At the r²SCAN level, bismuth diffusion by exchange with a vacancy in titanium nitride [Fm-3m] (on Ti's site, paired with a vacancy of Ti) (remark: this method missed its lab check) shows an activation energy of diffusion at a fixed vacancy concentration of 3.11 eV.